DFT results

- HfClF3 (P-1): rev-vdW-DF2 volume 17 Å3/atom